Q: What does r2SCAN give for Ba6AlGa3Ge2Si2 [P1]?
A: The formation energy is -0.60 eV/atom.

Q: What does r2SCAN+D3(BJ)+SOC give for the (001) surface of SnGe2 [I41/amd] (4.5 Å film, hydrogen-capped)?
A: The ionization energy is 5.37 eV.

Q: What does LDA (VWN) give for an YbSn3(111) slab [Pm-3m] (10.7 Å film)?
A: The density of states within about 0.2 eV of the Fermi level is 0.667 states/eV per atom.

Q: What does HSE12 give for a Ga2Al2NP3(11-20) slab [P3m1] (7.3 Å film)?
A: The calculated band gap is 2.70 eV.

Q: What does r2SCAN+SOC give for GaAlBi2 [R3m]?
A: The density of states within about 0.4 eV of the Fermi level is 0.076 states/eV per atom.

Q: What does r2SCAN give for Si substituting for Al (site 6 of 6) in GaAl6P2As5 [R3m] (1 in 18)?
A: The lattice constant a is 3.975 Å, the lattice constant c is 67.70 Å, the mean distance from the doped site to its 4 nearest neighbours is 2.362 Å and the change in volume per atom is -0.512 %.

Task: estimate the HSE06 result for a LuPb2(101) slab [I4/mmm] (3.6 Å film).
Answer: calculated band gap 0.00 eV

Q: What does HSE06 give for the (100) surface of MgZn2S2Se [Imm2] (9.7 Å film)?
A: The calculated smallest direct gap is 3.373 eV.